| Formula | Case | Functional | Remark | Result |
|---|---|---|---|---|
| amorphous SiBCN with 8 at.% H (Si28B24N54C8H10 model) | reaction B-N + CH3OH → B-OCH3 + H-N of one molecule with one B-N bond, attack on B with 2 N and 1 C neighbours at one 1.46 Å bond chosen for a low-lying transition state, the departing N having 1 B and 2 Si neighbours at 109° and 114° to the bond | transition-state theory on r2SCAN+rVV10 | not checked against measurements; the glass is a bond-switching model; this glass's gap and easiest reactions may be those of defects; the attacked bond doesn't fully break; no tunnelling or back reaction | log₁₀ k (k in s⁻¹, from the reactant complex, 400 °C) 7.9; log₁₀ of the pseudo-first-order rate constant per bond in s⁻¹, in equilibrium with gas at 1 bar and 400 °C 3.7; log₁₀ k (k in s⁻¹, from the reactant complex, 900 °C) 10.0; log₁₀ of the pseudo-first-order rate constant per bond in s⁻¹, in equilibrium with gas at 1 bar and 900 °C 3.9 |
| fluorine outdiffusion at the molybdenum (111) surface | initial state: most stable site 2.15–4.3 Å deep, final state: most stable subsurface site down to 2.15 Å, moving atom: the most weakly adsorbed of 3 F per cell (5.8 nm⁻²), others remain adsorbed | BEEF-vdW + harmonic transition-state theory on rescaled rev-vdW-DF2 geometries and vibrations | not checked against measurements | rate constant at 200 °C expressed as log₁₀(k/s⁻¹) 9.7; rate constant at 300 °C expressed as log₁₀(k/s⁻¹) 10.3; rate constant at 400 °C expressed as log₁₀(k/s⁻¹) 10.7 |
| H in-diffusion at Al/Ni-terminated NiAl(110) | 10.0 H atoms per nm² adsorbed (7 per cell), weakest-bound atom only, from the most stable surface site to the most stable site no deeper than 2.15 Å, remaining H left on the surface, over-the-barrier only | r2SCAN+rVV10 + harmonic transition-state theory on rescaled rev-vdW-DF2 geometries and vibrations | not checked against measurements | rate constant at 200 °C expressed as log₁₀(k/s⁻¹) 0.9 |
| silicon-rich hydrogenated amorphous silicon nitride (SiN:H) with 13% H (modelled as Si52N56H16) | reaction Si-Si + H2 → Si-H + H-Si of one molecule with one Si-Si bond, at one 2.37 Å bond picked for a low product, with the attacked Si bonded to 3 N and 1 Si, and the leaving Si to 3 N and 1 Si at angles of 98°, 98° and 117° to the bond | transition-state theory on r2SCAN+rVV10 | not checked against measurements; the glass is a bond-switching model; may be several orders of magnitude too high; the highest of 2 saddles; no tunnelling or back reaction | log₁₀ k (k in s⁻¹, from the reactant complex, 25 °C) -44.1; log₁₀ of the pseudo-first-order rate constant per bond in s⁻¹, in equilibrium with gas at 1 bar and 25 °C -48.7 |
| amorphous-phase La2Si2O7 | reaction Si-O + CH3OH → Si-OCH3 + H-O of one molecule with one Si-O bond, scission of a representative 1.66 Å bond, with 4 O around the attacked silicon and 2 Si subtending 118° at the leaving oxygen | transition-state theory on r2SCAN+rVV10 | not checked against measurements; a learned potential made the glass; other bonds change too; the search is unsure in glasses with a metal; includes the molecule's move from another atom, where it may react more easily; no tunnelling or back reaction | log₁₀ k (k in s⁻¹, from the reactant complex, 400 °C) 4.3; log₁₀ k (k in s⁻¹, from the reactant complex, 900 °C) 8.0 |
| inward transport of silicon atoms at the (110)-oriented rhodium surface | Si coverage 1.6 nm⁻², inward, lowest-energy surface site → lowest-energy site at 2.15–4.3 Å depth | RPBE + harmonic transition-state theory on rescaled rev-vdW-DF2 geometries and vibrations | not checked against measurements; a whole plane shifted sideways, so it may depend on the slab's size; the saddle leads to a state with a displaced host atom | rate constant at 200 °C expressed as log₁₀(k/s⁻¹) -25.3; rate constant at 300 °C expressed as log₁₀(k/s⁻¹) -18.8; rate constant at 400 °C expressed as log₁₀(k/s⁻¹) -14.2 |
| O diffusion into the Si-terminated ZrSi2(021) surface | axes c < a < b, 1.6 O atoms/nm², from the most stable surface site to the most stable site within 2.58 Å below the surface | r2SCAN+rVV10 + harmonic transition-state theory on rescaled rev-vdW-DF2 geometries and vibrations | not checked against measurements; a lower route may have been missed | rate constant at 200 °C expressed as log₁₀(k/s⁻¹) -16.3; rate constant at 300 °C expressed as log₁₀(k/s⁻¹) -11.2; rate constant at 400 °C expressed as log₁₀(k/s⁻¹) -7.6 |
| amorphous SiO2 with one OH group per six Si atoms (Si36O75H6 model) | reaction Si-OH + CH3OH → Si-OCH3 + H2O of one molecule with one Si-OH bond, at one 1.62 Å bond selected for low product energy, attacked Si coordinated by 4 O, leaving O by 1 H and 1 Si, Si–O–H angle 115° | transition-state theory on r2SCAN+rVV10 | not checked against measurements; the glass is a bond-switching model; may be several orders of magnitude too high; no tunnelling or back reaction | log₁₀ k (k in s⁻¹, from the reactant complex, 25 °C) -15.2; log₁₀ of the pseudo-first-order rate constant per bond in s⁻¹, in equilibrium with gas at 1 bar and 25 °C -15.2 |
| inward transport of hydrogen atoms at the (10-11)-oriented ruthenium surface | 1.5 H atoms per nm², from the lowest-energy site up to 2.15 Å below the surface to the lowest-energy site 2.15–4.3 Å below it, without tunneling | rev-vdW-DF2 + harmonic transition-state theory | this method missed its lab check | rate constant at 200 °C expressed as log₁₀(k/s⁻¹) 8.5; rate constant at 300 °C expressed as log₁₀(k/s⁻¹) 9.3; rate constant at 400 °C expressed as log₁₀(k/s⁻¹) 9.8 |
| amorphous-phase Y2Si2O7 | reaction Y-O + NH3 → Y-NH2 + H-O of one molecule with one Y-O bond, one representative bond of length 2.37 Å between the attacked Y (bound to 7 O) and the departing O (bound to 1 Si and 2 Y, at 87° and 129° to the bond) | transition-state theory on r2SCAN+rVV10 | not checked against measurements; a learned potential made the glass; other bonds change too; the search is unsure in glasses with a metal; rough, as the saddle's unstable mode wasn't resolved; the attacked bond doesn't fully break; no tunnelling or back reaction | log₁₀ k (k in s⁻¹, from the reactant complex, 400 °C) 7.9; log₁₀ of the pseudo-first-order rate constant per bond in s⁻¹, in equilibrium with gas at 1 bar and 400 °C -14.5; log₁₀ k (k in s⁻¹, from the reactant complex, 900 °C) 10.2; log₁₀ of the pseudo-first-order rate constant per bond in s⁻¹, in equilibrium with gas at 1 bar and 900 °C -6.2 |
| amorphous-phase Si2N2O | reaction Si-N + H2S → Si-SH + H-N of one molecule with one Si-N bond, one site selected as typical, initial bond length 1.69 Å, attacked Si linked to 3 N and 1 O, leaving-group N to 3 Si at 121° and 139° to the bond being broken | transition-state theory on r2SCAN+rVV10 | not checked against measurements; a learned potential made the glass; other bonds change too; may be several orders of magnitude too high; the attacked bond doesn't fully break; no tunnelling or back reaction | log₁₀ k (k in s⁻¹, from the reactant complex, 25 °C) 5.0; log₁₀ of the pseudo-first-order rate constant per bond in s⁻¹, in equilibrium with gas at 1 bar and 25 °C -53.8 |
| outward diffusion of S at the Si-terminated C49-TiSi2(021) surface | axes a < c < b, 1.2 S atoms/nm², from its most stable site 2.37 to 4.73 Å deep to that up to 2.37 Å deep | r2SCAN+rVV10 + harmonic transition-state theory on rescaled rev-vdW-DF2 geometries and vibrations | not checked against measurements; the real surface would probably be partly covered by its own adatoms; metastable, as a structure with a displaced host atom lies over 1 eV lower | rate constant at 200 °C expressed as log₁₀(k/s⁻¹) 1.3; rate constant at 300 °C expressed as log₁₀(k/s⁻¹) 3.4; rate constant at 400 °C expressed as log₁₀(k/s⁻¹) 4.8 |
| S diffusion into the Sc-terminated ScSi(010) surface | axes c < a < b, 1.7 S atoms/nm², from the most stable surface site to the most stable site within 2.15 Å below the surface | BEEF-vdW + harmonic transition-state theory on rescaled rev-vdW-DF2 geometries and vibrations | not checked against measurements; run without spin, though it may be magnetic; a whole plane shifted sideways, so it may depend on the slab's size; a lower route may have been missed; the saddle leads to a state with a displaced host atom | rate constant at 200 °C expressed as log₁₀(k/s⁻¹) -31.1; rate constant at 300 °C expressed as log₁₀(k/s⁻¹) -23.6; rate constant at 400 °C expressed as log₁₀(k/s⁻¹) -18.3 |
| inward diffusion of C at the Ti(0001) surface | 1.9 C atoms/nm², from its most stable site up to 2.15 Å deep to that 2.15 to 4.3 Å deep | RPBE + harmonic transition-state theory on rescaled rev-vdW-DF2 geometries and vibrations | the same calculation in rev-vdW-DF2 missed its lab check; magnetic, but relaxed without spin; a whole plane shifted sideways, so it may depend on the slab's size | rate constant at 200 °C expressed as log₁₀(k/s⁻¹) -1.9; rate constant at 300 °C expressed as log₁₀(k/s⁻¹) 0.7; rate constant at 400 °C expressed as log₁₀(k/s⁻¹) 2.6 |
| S in-diffusion at Si/Ti-terminated TiSi(210) | axes b < c < a, 1.0 S atoms/nm², from its most stable site on the surface to that up to 2.15 Å deep | BEEF-vdW + harmonic transition-state theory on rescaled rev-vdW-DF2 geometries and vibrations | not checked against measurements; the saddle leads to a state with a displaced host atom | rate constant at 200 °C expressed as log₁₀(k/s⁻¹) -31.0; rate constant at 300 °C expressed as log₁₀(k/s⁻¹) -23.5; rate constant at 400 °C expressed as log₁₀(k/s⁻¹) -18.1 |
| amorphous-phase SrTiO3 | reaction Ti-O + NH3 → Ti-NH2 + H-O of one molecule with one Ti-O bond, one reaction site chosen for a low transition state: 1.77 Å bond, attacked Ti 5-fold coordinated by O, leaving O linked to 1 Ti and 3 Sr, making angles of 91°, 100° and 147° with the bond | transition-state theory on r2SCAN+rVV10 | not checked against measurements; a learned potential made the glass; other bonds change too; the search is unsure in glasses with a metal; includes the molecule's move from another atom, where it may react more easily; the attacked bond doesn't fully break; no tunnelling or back reaction | log₁₀ k (k in s⁻¹, from the reactant complex, 400 °C) 11.7; log₁₀ k (k in s⁻¹, from the reactant complex, 900 °C) 12.3 |
| F in-diffusion at Ni/Si-terminated NiSi(010) | cell axes b < a < c, 1.7 F per nm², starting at the favoured surface site and ending at the favoured site ≤ 2.15 Å deep | RPBE + harmonic transition-state theory on rescaled rev-vdW-DF2 geometries and vibrations | not checked against measurements; rough, as the saddle is mainly a motion of other atoms; the saddle leads to a state with a displaced host atom | rate constant at 200 °C expressed as log₁₀(k/s⁻¹) -30.4; rate constant at 300 °C expressed as log₁₀(k/s⁻¹) -22.9; rate constant at 400 °C expressed as log₁₀(k/s⁻¹) -17.6 |
| inward diffusion of N at the Al-terminated Al3Ti(110) surface | 1.4 N atoms/nm², from its most stable site on the surface to that up to 2.15 Å deep | BEEF-vdW + harmonic transition-state theory on rescaled rev-vdW-DF2 geometries and vibrations | not checked against measurements | rate constant at 200 °C expressed as log₁₀(k/s⁻¹) 1.0; rate constant at 300 °C expressed as log₁₀(k/s⁻¹) 3.1; rate constant at 400 °C expressed as log₁₀(k/s⁻¹) 4.6 |
| SiCO glass without hydrogen (carbon content 9 at.%, represented by Si42C10O64) | reaction Si-C + HCl → Si-Cl + H-C of one molecule with one Si-C bond, one representative site: d(Si–C) = 1.89 Å, attacked Si neighbors 2 O + 2 C, leaving C neighbors 4 Si, ∠Si–C–Si = 82°, 112°, 120° from this bond | transition-state theory on r2SCAN+rVV10 | not checked against measurements; the glass is a bond-switching model; may be several orders of magnitude too high; no tunnelling or back reaction | log₁₀ k (k in s⁻¹, from the reactant complex, 25 °C) -41.5; log₁₀ of the pseudo-first-order rate constant per bond in s⁻¹, in equilibrium with gas at 1 bar and 25 °C -41.8 |